Crystal & Space group & experimental value & Method & Electron effective mass m* [mₑ] \\
\hline
CaLaCoFeO$_{6}$ & Pc & - & r2SCAN+U & 1.00 \\
hcp Kr & P63/mmc & Kr (solid, Fm-3m): electron mass 0.5 m_e (from Wannier series of methyl iodide impurity, impurity absorption spectra) & r2SCAN+rVV10 & 0.45 \\
MgSO$_{3}$ & P2$_{1}$/c & - & r2SCAN & 4.30 \\
TlSmSe2 & R-3m & - & r2SCAN+rVV10 & 0.71 \\
Sr2MnSi2O7 & P-421m & - & r2SCAN+U & 0.47 \\
C$_{11}$H$_{14}$Ag$_{2}$I$_{3}$NS$_{2}$ & P$\bar{1}$ & - & r2SCAN+rVV10 & 9.30 \\
PbMnPaO$_{6}$ & C2 & - & r2SCAN & 1.50 \\
YAlS$_{3}$ & Pnma & - & r2SCAN & 0.82 \\
LiEu$_{2}$(CN$_{2}$)I$_{3}$ & Fd$\bar{3}$m & - & r2SCAN & 0.63 \\
CsCeCu$_{2}$Cl$_{8}$ & C2/m & - & r2SCAN+U & 5.90 \\
C$_{6}$H$_{3}$F$_{3}$ & C2/c & - & r2SCAN+rVV10 & 5.80 \\
SmCoO$_{3}$ & Pnma & - & r2SCAN+U & 1.10 \\